DFT results

* a Si dangling bond (backed by two N and one O) near the interface of SiO2 on Si3N4, 0.7 Å into the amorphous Si3N4 from interface 2: hybrid DFT (HSE06) (remark: one site in one model; its depth differs with its charge; this method missed its lab check) E$_t$ − E$_v$ (+1/0), a-Si$_3$N$_4$ 2.04 eV, E$_{CBM}$(a-Si$_3$N$_4$) − ε(+1/0) 2.41 eV, E$_t$ − E$_v$ (+1/0), a-SiO$_2$ 4.37 eV, E$_{CBM}$(a-SiO$_2$) − ε(+1/0) 3.10 eV